[HSE06] rock salt lead monoselenide (Fm-3m, #225), Arᵢ (remark: a lower state may be missing; this method missed its lab check): only stable charge state q = 0.00 e
[HSE06] Ge4Se3S (P-1), Be on Ge's site, an ordered alloy, on the 2i site with 1 S + 2 Se neighbours at a mean 2.53 Å (remark: a lower state may be missing): only stable charge state q = 0.00 e
[DD-RSH-CAM] Ga3AlP4 (P-43m), Er on Al's site, an ordered alloy: only stable charge state q = 0.00 e
[HSE06] BiSbTe₃ (P2/m, #10), B_Sb, ordered phase of the alloy (remark: a further charge may be stable; this method missed its lab check): only stable charge state q = 0.00 e
[r2SCAN with HSE06 band edges] InAl₃As₄ (P-43m, #215), B_In, ordered phase of the alloy: only stable charge state q = 0.00 e
[HSE06] orthorhombic diantimony triselenide (Pnma, #62), Al_Sb, 4c Wyckoff site, 5 Se neighbors, mean distance 2.84 Å (remark: a further charge may be stable): only stable charge state q = 0.00 e
[r2SCAN+rVV10 with HSE06 band edges] zinc-blende GaSb (F-43m), Gd on Ga's site: only stable charge state q = 0.00 e
[r2SCAN+rVV10 with HSE06 band edges] alpha-As2Te3 (C2/m), Ir on As's site, on the 4i site with 6 Te neighbours at a mean 2.87 Å (remark: a lower state may be missing; this method missed its lab check): only stable charge state q = 0.00 e
[r2SCAN with HSE06 band edges] Al₈SbAs₇ (F-43m, #216), Ga_Al, ordered alloy, 16e, local environment 3As+1Sb, average bond 2.49 Å: only stable charge state q = 0.00 e
[DD-RSH-CAM] galena (PbS) (Fm-3m), Te on S's site (remark: this method missed its lab check): only stable charge state q = 0.00 e